monoclinic ordered MoSSe$_{0.5}$Te$_{0.5}$ (Pm, No. 6) | HSE06+D3(BJ) (remark: doubtful: it includes the strain energy of another functional's geometry) | E$_f$ -0.77 eV per atom
tetragonal Hf$_3$Si (I$\bar{4}$, No. 82) | MS-PBEl (remark: doubtful: it includes the strain energy of another functional's geometry) | E$_f$ -0.48 eV per atom
La4P4SeS3 (Pmn21) | HSE06 | E$_f$ -1.82 eV per atom
γ-Ba$_4$Ta$_2$O$_9$ (P6$_3$/m, No. 176) | MS0 (remark: doubtful: it includes the strain energy of another functional's geometry) | E$_f$ -3.16 eV per atom
tetragonal AgZn$_2$AlSe$_4$ (I$\bar{4}$2m, No. 121) | vdW-DF-cx (remark: doubtful: it includes the strain energy of another functional's geometry) | E$_f$ -0.59 eV per atom
orthorhombic CsKNiCl$_5$ (Imm2, No. 44) | r2SCAN | E$_f$ -1.54 eV per atom
tetragonal ZrRu$_2$Si$_2$ (I4/mmm, No. 139) | r2SCAN | E$_f$ -0.84 eV per atom
tetragonal Ba$_3$EuH$_4$Cl$_4$ (I4mm, No. 107) | PBEsol | E$_f$ -1.64 eV per atom
orthorhombic MgHg$_2$Se$_3$ (Imm2, No. 44) | r²SCAN+D3(BJ) | E$_f$ -0.63 eV per atom
orthorhombic AuTaS$_3$ (Cmcm, No. 63) | r2SCAN | E$_f$ -0.74 eV per atom
orthorhombic FeCo$_5$Ni$_{12}$ (Cmmm, No. 65) | PET-OMat-S (machine-learned potential) | E$_f$ -0.02 eV per atom
palmierite-type Ba3Nb2O8 (R-3m) | HSE06 | E$_f$ -3.06 eV per atom
tetragonal ordered Ge$_{0.375}$Sn$_{0.625}$ (I$\bar{4}$2m, No. 121) | r2SCAN | E$_f$ 0.03 eV per atom
monoclinic Bi$_3$TeSe$_3$ (P2$_1$/m, No. 11) | r2SCAN | E$_f$ -0.27 eV per atom
V8Sn (I4/mmm) | PBEsol | E$_f$ -0.03 eV per atom
orthorhombic K$_3$NbSe$_2$Te$_2$ (Fmm2, No. 42) | r2SCAN | E$_f$ -1.15 eV per atom
trigonal Nb$_6$InS$_8$ (P3, No. 143) | LDA (remark: doubtful: it includes the strain energy of another functional's geometry) | E$_f$ -1.28 eV per atom
orthorhombic SiTe$_2$ (Ibam, No. 72) | rSCAN (remark: doubtful: it includes the strain energy of another functional's geometry) | E$_f$ -0.07 eV per atom
cubic HfFe$_4$Ni (F$\bar{4}$3m, No. 216) | r2SCAN | E$_f$ -0.05 eV per atom
orthorhombic Zr$_3$TiNb$_2$Sn$_2$Pb (Amm2, No. 38) | LDA (remark: doubtful: it includes the strain energy of another functional's geometry) | E$_f$ -0.26 eV per atom
rhombohedral B$_2$PSb (R3m, No. 160) | r2SCAN | E$_f$ 0.09 eV per atom
orthorhombic ordered Ta$_{0.625}$Nb$_{0.375}$N (Amm2, No. 38) | LDA (remark: doubtful: it includes the strain energy of another functional's geometry) | E$_f$ -1.51 eV per atom
tetragonal Ta$_3$Cr (P4/mmm, No. 123) | PET-OMat-S (machine-learned potential) | E$_f$ 0.01 eV per atom
Cs2Na2LiBr5 (C2/m) | PET-OMat-S+D3(BJ) (machine-learned potential) | E$_f$ -1.85 eV per atom